First-principles data

We ran r2SCAN+rVV10 on La4YSe5 in I4/m and found that its La 5d orbital occupancy per atom is 2.2, its La 4f orbital occupancy per atom is 0.2, its DOS-weighted average of E − EF over occupied La 4f states is -2.26 eV, its Y 4d orbital occupancy per atom is 2.0, its Se 4p orbital occupancy per atom is 4.5 and its DOS-weighted average of E − EF over occupied Se 4p states is -4.60 eV.
We ran r2SCAN on RbNbNiS₃ in P2₁/m, #11 and found that its Rb 4p orbital occupancy per atom is 6.0, its DOS-weighted average of E − EF over occupied Rb 4p states is -12.10 eV, its Ni 3d orbital occupancy per atom is 8.8, its DOS-weighted average of E − EF over occupied Ni 3d states is -2.21 eV, its Nb 4d orbital occupancy per atom is 4.0 and its S 3p orbital occupancy per atom is 4.7.
When BaCaLa₂Co in P4/mmm, #123 is calculated with r2SCAN, the Ba 5p orbital occupancy per atom is 5.9, the DOS-weighted average of E − EF over occupied Ba 5p states is -14.37 eV, the La 5d orbital occupancy per atom is 2.5, the DOS-weighted average of E − EF over occupied La 5d states is -1.25 eV, the La 4f orbital occupancy per atom is 0.2 and the DOS-weighted average of E − EF over occupied La 4f states is -1.11 eV.
We ran r2SCAN on Ca₃Ni₂Zn₂Sb₄ in P3̄m1, #164 and found that its Ni 3d orbital occupancy per atom is 9.0, its DOS-weighted average of E − EF over occupied Ni 3d states is -1.27 eV, its Zn 3d orbital occupancy per atom is 10, its DOS-weighted average of E − EF over occupied Zn 3d states is -7.46 eV, its Sb 5s orbital occupancy per atom is 1.7 and its DOS-weighted average of E − EF over occupied Sb 5s states is -9.53 eV.
We ran r2SCAN on Y₂Mn₁₂P₇ in P6̄, #174 and found that its Y 4d orbital occupancy per atom is 2.4, its DOS-weighted average of E − EF over occupied Y 4d states is -3.28 eV, its Mn 3d orbital occupancy per atom is 5.8, its DOS-weighted average of E − EF over occupied Mn 3d states is -2.78 eV, its P 3p orbital occupancy per atom is 4.0 and its DOS-weighted average of E − EF over occupied P 3p states is -4.78 eV.
When LaNiCuGa in R3m is calculated with r2SCAN, the Cu 3d orbital occupancy per atom is 9.7, the DOS-weighted average of E − EF over occupied Cu 3d states is -3.44 eV, the Ga 4s orbital occupancy per atom is 1.2, the DOS-weighted average of E − EF over occupied Ga 4s states is -7.02 eV, the Ga 4p orbital occupancy per atom is 2.6 and the DOS-weighted average of E − EF over occupied Ga 4p states is -2.72 eV.
We ran r2SCAN on Y3NiRu in Pmmn and found that its Y 4d orbital occupancy per atom is 2.0, its DOS-weighted average of E − EF over occupied Y 4d states is -1.86 eV, its Ni 3d orbital occupancy per atom is 8.9, its DOS-weighted average of E − EF over occupied Ni 3d states is -1.93 eV, its Ru 4d orbital occupancy per atom is 7.6 and its DOS-weighted average of E − EF over occupied Ru 4d states is -2.09 eV.
We ran r2SCAN+U+rVV10 on MgMnBr₆ in P3̄1m, #162 and found that its Mn 3d orbital occupancy per atom is 5.2, its barycentre of the filled part of the Mn 3d band referenced to the valence band edge Ev is -4.25 eV, its Br 4p orbital occupancy per atom is 5.4 and its barycentre of the filled part of the Br 4p band referenced to the valence band edge Ev is -1.91 eV.
When spinel Cu₂GeO₄ is calculated with r2SCAN, the O 2p orbital occupancy per atom is 5.1 and the barycentre of the filled part of the O 2p band referenced to the valence band edge Ev is -3.64 eV.
When YRhAg in P63/mmc is calculated with r2SCAN, the Y 4d orbital occupancy per atom is 2.0, the DOS-weighted average of E − EF over occupied Y 4d states is -2.52 eV, the Rh 4d orbital occupancy per atom is 8.6, the DOS-weighted average of E − EF over occupied Rh 4d states is -2.00 eV, the Ag 4d orbital occupancy per atom is 9.8 and the DOS-weighted average of E − EF over occupied Ag 4d states is -5.05 eV.
When MgBr₂·6H₂O in C2/m, #12 is calculated with r2SCAN+rVV10, the O 2p orbital occupancy per atom is 5.1, the barycentre of the filled part of the O 2p band referenced to the valence band edge Ev is -4.34 eV, the H 1s orbital occupancy per atom is 0.4, the barycentre of the filled part of the H 1s band referenced to the valence band edge Ev is -7.16 eV, the Br 4p orbital occupancy per atom is 5.6 and the barycentre of the filled part of the Br 4p band referenced to the valence band edge Ev is -0.64 eV.
When Li6NiF8 in Fm-3m is calculated with r2SCAN+U, the Ni 3d orbital occupancy per atom is 8.2, the barycentre of the filled part of the Ni 3d band referenced to the valence band edge Ev is -1.63 eV, the F 2p orbital occupancy per atom is 5.8 and the barycentre of the filled part of the F 2p band referenced to the valence band edge Ev is -2.99 eV.
We ran r2SCAN on ScTi2Zn3 in P4/mmm and found that its Sc 3d orbital occupancy per atom is 2.2, its DOS-weighted average of E − EF over occupied Sc 3d states is -1.63 eV, its Ti 3d orbital occupancy per atom is 3.2, its DOS-weighted average of E − EF over occupied Ti 3d states is -1.48 eV, its Zn 3d orbital occupancy per atom is 9.9 and its DOS-weighted average of E − EF over occupied Zn 3d states is -7.32 eV.
We ran r2SCAN on La3RhAl3Ge2 in P-62m and found that its La 5d orbital occupancy per atom is 2.2, its DOS-weighted average of E − EF over occupied La 5d states is -2.44 eV, its La 4f orbital occupancy per atom is 0.2, its DOS-weighted average of E − EF over occupied La 4f states is -1.87 eV, its Rh 4d orbital occupancy per atom is 8.3 and its DOS-weighted average of E − EF over occupied Rh 4d states is -2.75 eV.
We ran r2SCAN on ScHf₃Ti₂ in P6̄2m, #189 and found that its Sc 3d orbital occupancy per atom is 1.9, its DOS-weighted average of E − EF over occupied Sc 3d states is -1.29 eV, its Hf 5d orbital occupancy per atom is 3.2, its DOS-weighted average of E − EF over occupied Hf 5d states is -1.52 eV, its Ti 3d orbital occupancy per atom is 2.8 and its DOS-weighted average of E − EF over occupied Ti 3d states is -1.11 eV.
When Ca₂Ni₄ZnSb₃ in P4̄m2, #115 is calculated with r2SCAN, the Sb 5p orbital occupancy per atom is 4.1 and the DOS-weighted average of E − EF over occupied Sb 5p states is -3.68 eV.